Q: What does vdW-DF2 give for the point defect Se_{B} in low-pressure magnesium boron nitride (dopant: Se, 12.5%)?
A: The theoretical max. energy gap near EF is 0.909 eV and the theoretical ε(lowest unoccupied) − ε(highest occupied) is 0.345 eV.

Q: What does AK13 give for Cs3SbTe3 (R3m)?
A: The theoretical max. energy gap near EF is 2.154 eV and the theoretical ε(lowest unoccupied) − ε(highest occupied) is 2.154 eV.

Q: What does GW (G0W0 from r2SCAN) give for the point defect Se_{Cl} in AgCl₆KRu (No. 149) (dopant: Se, 16.7%) (remark: doubtful)?
A: The theoretical max. energy gap near EF is 1.185 eV and the theoretical ε(lowest unoccupied) − ε(highest occupied) is 1.185 eV.

Measurements on undoped Zn2SiO4 (willemite, R-3) find a band gap of 5.4 eV.
Q: What does r2SCAN give for the point defect Mo_{Si} in zinc silicate phase II (substituted fraction x = 1/6)?
A: The theoretical max. energy gap near EF is 2.864 eV and the theoretical ε(lowest unoccupied) − ε(highest occupied) is 0.255 eV.

Task: estimate the LC-ωPBE result for a neutral S vacancy (site 3 of 3) in La3CrAlS7 (P63) (24-atom cell).
Answer: theoretical max. energy gap near EF 6.185 eV, theoretical ε(lowest unoccupied) − ε(highest occupied) 6.185 eV, net magnetic moment of the simulation cell (spin only) 8 μ_B and maximum local spin moment 3.588 μ_B

Task: estimate the r2SCAN result for a neutral Si vacancy (site 2 of 4) in TiSi2C3 (Cm) (48-atom cell) (remark: doubtful).
Answer: theoretical max. energy gap near EF 0.507 eV

Q: What does DD-PBE0 give for Ba₃SSe₂ (No. 164)?
A: The theoretical max. energy gap near EF is 3.192 eV and the theoretical ε(lowest unoccupied) − ε(highest occupied) is 3.192 eV.

Q: What does GW (G0W0 from r2SCAN) give for Cd₂HgSe₄Zn (No. 38)?
A: The theoretical max. energy gap near EF is 0.734 eV and the theoretical ε(lowest unoccupied) − ε(highest occupied) is 0.734 eV.